DFT results

- amorphous InGaZnO4 (cooled at 3 K/ps), O atom (bonded to 1 In and 2 Ga; 2.68 Å from the defect) at interstitial H (charge -1; as H on metal; nearest metals In at 1.8 Å, Ga at 1.9 Å, Ga at 2.5 Å, Ga at 2.8 Å and In at 3.8 Å): r²SCAN (remark: not checked against measurements; a learned potential made the glass; usually not the lowest form at this charge; includes a lasting rearrangement of the glass; without the cell's charged background, about 0.2 eV higher per unit of positive charge; with the core hole its sign may differ) initial-state contribution to the O 1s binding energy shift from the average over O atoms in the defect-free film 0.28 eV, initial-state O 1s core-level shift (CLS) from the same atom's binding energy in the pristine structure -0.30 eV